| Formula | Symmetry | System | Functional | Volume [Å³/atom] |
|---|---|---|---|---|
| tetragonal In2Cu2Sr | I4/mmm, #139 | - | DFT (LDA) | 20.7 |
| monoclinic Zn2Mg4S4TeSe | Cm, #8 | - | DFT (LDA) | 22.8 |
| tetragonal Cu2TiGe | P4/mmm, #123 | - | SevenNet-l3i5 (machine-learned potential) | 13.9 |
| orthorhombic Al2PSb | Pmc21, #26 | - | WC | 24.4 |
| triclinic Y4SeS5 | P-1, #2 | - | DFT-r2SCAN | 26.5 |
| tetragonal La2CaGeN | P4/mmm, #123 | - | DFT-PBEsol | 23.5 |
| trigonal Ti5S2Se6Te2 | P3m1, #156 | +1% equibiaxial strain in (0001) | r²SCAN+rVV10 | 22.9 |
| monoclinic GaAlTeSe2 | Cm, #8 | - | r²SCAN+D3(BJ) | 24.9 |
| tetragonal Al5AsSb4 | I-4, #82 | at 1.5 gigapascals | DFT-r2SCAN | 27.4 |
| rhombohedral Pt3SiGe4 | R3m, #160 | - | DFT-r2SCAN | 19.5 |
| tetragonal Zn5YSb | P4/mmm, #123 | - | DFT-r2SCAN | 20.0 |
| orthorhombic W6TaTi | Amm2, #38 | - | EAM (force field) | 16.3 |